Calculated properties

We ran DFT-PBEsol on CdHgSSe (No. 160) (ε_[0001] = -1.5%, uniaxial) and found that its volume is 26.7 Å³ per atom. We ran DFT-PBE on Cd2ZnSe3 (No. 119) and found that its volume is 27.6 Å³ per atom. When Co3Ge2S2 (No. 166) (ε_[0001] = -2.4%, uniaxial) is calculated with DFT-PBEsol, the volume is 13.1 Å³ per atom. When purple plague (AuAl2) is calculated with DFT-PBEsol (remark: without LO-TO splitting), the highest zone-center phonon is 269 cm⁻¹. We ran DFT-PBEsol on CdZnW2O8 (P2) (+1.6% biaxial strain in the (100) plane, other dimensions held) (remark: doubtful) and found that its hole mass (harmonic mean over directions) is 1.159 m_e. We ran MACE-MPA-0 (machine-learned potential) on ZrSiGe (No. 22) and found that its volume is 17.1 Å³ per atom. When MgZn4O5 (Cm) (+2% biaxial strain in the (100) plane) is calculated with DFT-PBE, the electron effective mass is 0.18 electron masses. When Ba2BiTaO6 (No. 38) (same cell size and shape as Pb2BiTaO6) is calculated with DFT (LDA), the electron effective mass is 1.05 electron masses. We ran PET-OMat-S (machine-learned potential) on Ti3VO8 (No. 21) (-3% strain along the [100] axis, no transverse cell relaxation) and found that its energy relative to the unstrained cell is 9.575 meV/atom and its uniaxial stress, positive in tension is -8.955 GPa. When Au2GaAl3 (No. 47) (under 9 GPa) is calculated with DFT-PBE, the lattice constant a is 3.613 Å, the lattice constant b is 3.881 Å, the lattice constant c is 7.564 Å, the density is 8.528 g/cm³, the mean distance to the nearest neighbour is 2.625 Å and the shortest distance from Al to its first shell of neighbours is 2.608 Å. We ran r2SCAN+rVV10 on HfVSiO6 (No. 156) (under 10 GPa) and found that its magnetic moment is 0.11 μB per atom. We ran DFT-PBEsol on Co3Ni3Sn4S4 (No. 8) (biaxially strained by +1.6% in the (001) plane, cell otherwise fixed) and found that its mean distance to the nearest neighbour is 2.298 Å, its shortest distance from Ni to its first shell of neighbours is 2.153 Å and its longest distance from Ni to its first shell of neighbours is 2.187 Å. When ZrHf2NbN4 (No. 65) (ε_[010] = -2.4%, uniaxial) is calculated with MACE-MPA-0 (machine-learned potential), the volume is 11.5 Å³ per atom. When Ga2AsBi (No. 160) is calculated with PBE+D3, the density of states within about 0.2 eV of the Fermi level is 0.108 states/eV per atom. We ran MACE-MPA-0 (machine-learned potential) on MgLi2P (No. 62) and found that its bulk modulus is 40 GPa. When AlB5N3P3 (No. 38) (under 3 GPa) is calculated with PBE+D3(BJ), the lattice constant a is 5.971 Å, the lattice constant b is 2.774 Å, the lattice constant c is 16.08 Å, the density is 2.693 g/cm³, the mean distance to the nearest neighbour is 1.611 Å and the shortest distance from P to its first shell of neighbours is 1.754 Å. We ran DFT-PBEsol on a freestanding sheet of W3S5Se (uniaxial strain of +1.5% parallel to the shortest primitive vector) and found that its hole mass (harmonic mean over directions) is 0.413 m_e, its energy relative to the unstrained cell is 2.658 meV/atom and its uniaxial stress, positive in tension is 2.037 N/m. We ran SevenNet-0+D3(BJ) (machine-learned potential) on Mo2Se3Te (P3m1) (+1.2% biaxial strain in the (0001) plane) and found that its energy relative to the unstrained cell is 3.639 meV/atom and its mean in-plane stress, positive in tension is 2.250 GPa. We ran DFT-r2SCAN on Cs4ZnPAs (No. 160) and found that its hole mass (harmonic mean over directions) is 1.276 m_e. We ran DFT-r2SCAN on GeNiSi (F-43m) and found that its density of states within about 0.2 eV of the Fermi level is 0.303 states/eV per atom and its mean Fermi velocity is 7.781 10⁵ m/s. When orthorhombic SnSe (No. 62) (-1.6% isotropic strain within the (100) plane) is calculated with rev-vdW-DF2, the longest distance from Sn to its first shell of neighbours is 2.818 Å and the strain normal to the (100) plane is 0.705 %. When CdHg2Se3 (Imm2) is calculated with RPBE (remark: without LO-TO splitting), the highest zone-center phonon is 180 cm⁻¹. When LuScO2Br2 (No. 99) (-2.4% isotropic strain within the (001) plane) is calculated with PBE+D3(BJ), the energy relative to the unstrained cell is 13.80 meV/atom and the mean in-plane stress, positive in tension is -5.056 GPa. When Ti3Cu2Al (No. 59) is calculated with DFT-r2SCAN, the density of states within about 0.4 eV of the Fermi level is 0.537 states/eV per atom.